{"formula": "YWN3", "sg": "Ama2", "xc": "HSEsol", "computed smallest direct gap [eV]": 2.683}
{"formula": "CuGe3As4", "sg": "Pmn21", "case": "(010) slab, d_slab = 13.3 Å", "xc": "LDA", "density of states within about 0.2 eV of the Fermi level [states/eV per atom]": 0.357}
{"formula": "Ru2GeSn", "sg": "P4/mmm", "case": "neutral Ru vacancy, 32-atom cell", "xc": "optB88-vdW", "density of states within about 0.4 eV of the Fermi level [states/eV per atom]": 0.372}
{"formula": "SrLaPt2P2", "sg": "P-3m1", "case": "(11-20) slab, d_slab = 6.2 Å", "xc": "r2SCAN+SOC", "remark": "doubtful: it includes the strain energy of another functional's geometry", "surface energy [J/m²]": 1.24}
{"formula": "K3HWOS4", "sg": "Pmn21", "case": "Ta incorporated on the W sublattice, on 1 of 4 sublattice sites", "xc": "CAM-B3LYP", "remark": "doubtful", "computed widest gap near the Fermi level [eV]": 3.327}
{"formula": "WMo7", "sg": "P4/mmm", "xc": "r2SCAN+SOC", "density of states within about 0.4 eV of the Fermi level [states/eV per atom]": 0.594}
{"formula": "Ti4RuAlN2", "sg": "P-6m2", "case": "Sn incorporated on the Ru sublattice, on 1 of 4 sublattice sites", "xc": "r²SCAN", "lattice constant a [Å]": 2.972, "lattice constant c [Å]": 13.45, "mean distance from the doped site to its 12 nearest neighbours [Å]": 2.882, "change in volume per atom [%]": 2.068}
{"formula": "Nb3W3Mo2", "sg": "Immm", "case": "(010) slab, d_slab = 9.0 Å", "xc": "HSE06", "remark": "doubtful: it includes the strain energy of another functional's geometry", "surface energy [J/m²]": 3.09}
{"formula": "Co2AlSi", "sg": "Fm-3m", "case": "(110) slab, d_slab = 3.9 Å", "xc": "BEEF-vdW", "net moment [μB per atom]": 0.00}
{"formula": "V4CuTe8", "sg": "F-43m", "case": "(001) slab, d_slab = 16.1 Å", "xc": "PBEsol+DMFT", "largest lasting moment of a d shell in the paramagnet [μB]": 1.861, "largest instantaneous moment of a d shell [μB]": 2.482}
{"formula": "RuSn2", "sg": "I4/mcm", "xc": "PBEsol", "density of states within about 0.4 eV of the Fermi level [states/eV per atom]": 0.665}
{"formula": "In2AlAs3", "sg": "C2", "case": "(100) slab, d_slab = 6.3 Å", "xc": "HSE06", "computed band gap [eV]": 0.93}
{"formula": "Mg2AgGa8", "sg": "P4/mmm", "xc": "r²SCAN", "lattice constant a [Å]": 4.098, "lattice constant c [Å]": 11.96}
{"formula": "Co2AuSi4", "sg": "R-3m", "case": "As incorporated on the Si sublattice (10-fold site), on 1 of 16 sublattice sites", "xc": "PBEsol", "density of states within about 0.4 eV of the Fermi level [states/eV per atom]": 0.375}
{"formula": "Cu2O3", "sg": "Cmmm", "case": "Zn incorporated on the Cu sublattice (site 2 of 3), on 1 of 12 sublattice sites", "xc": "r²SCAN", "lattice constant a [Å]": 7.476, "lattice constant b [Å]": 9.470, "lattice constant c [Å]": 2.836, "mean distance from the doped site to its 4 nearest neighbours [Å]": 1.896, "change in volume per atom [%]": 1.599}
{"formula": "hexagonal PdTe", "case": "Nb incorporated on the Pd sublattice, on 1 of 16 sublattice sites", "xc": "r²SCAN", "substitution energy [eV]": 0.46}